{"formula": "La2CoAg", "sg": "P21/m", "case": "-0.75% uniaxial strain along [010]", "xc": "PBEsol+DMFT", "highest long-lived on-site d-electron moment in the paramagnetic (PM) phase [Bohr magnetons]": 0.096, "instantaneous d-shell moment (maximum over sites) [Bohr magnetons]": 1.446, "mass enhancement m*/m": 1.129}
{"formula": "Ta5Mn4Fe", "sg": "P4/mmm", "case": "at 16 GPa", "xc": "DFT (r2SCAN)", "spectral reflectance at 589 nm [%]": 56.43, "refractive index at a wavelength of 589 nm": 5.121, "imaginary part of the refractive index at 589 nm": 3.091, "refractive index at a wavelength of 193 nm": 1.499, "imaginary part of the refractive index at 193 nm": 3.321}
{"formula": "ZnPbMgSe3", "sg": "P63mc, #186", "case": "under 6 GPa", "xc": "hybrid DFT (HSE06)", "atomic volume [Å3/atom]": 25.7}
{"formula": "Al5InPSb5", "sg": "P3m1, #156", "xc": "DFT (r2SCAN)", "C33 [GPa]": 115.8, "C44 [GPa]": 27.90, "Poisson's ratio (Hill)": 0.269, "hardness (Vickers, empirical estimate) [GPa]": 4.693, "longitudinal wave speed c_L in a polycrystal [km/s]": 4.795, "transverse sound velocity v_t of the polycrystalline aggregate [km/s]": 2.697}
{"formula": "Al4Cu2Ir", "sg": "Cmmm, #65", "xc": "DFT-PBEsol", "atomic volume [Å3/atom]": 14.3}
{"formula": "MoV4Si3", "sg": "Cmmm, #65", "case": "under 2 GPa", "xc": "DFT (r2SCAN)", "length of lattice vector a [Å]": 5.453, "cell length b [Å]": 11.08, "crystal density [g/cm3]": 6.091, "average nearest-neighbor distance ⟨d_NN⟩ [Å]": 2.566, "mean V-site bond distance (CN = 12) [Å]": 2.655}
{"formula": "Cu2Pt9Cr", "sg": "P4/mmm, #123", "xc": "MACE-MPA-0 (machine-learned potential)", "remark": "without LO-TO splitting", "highest optical phonon frequency at Γ [cm^-1]": 203}
{"formula": "Al3RhW2", "sg": "R-3m, #166", "xc": "SevenNet-0 (machine-learned potential)", "bulk modulus [GPa]": 203}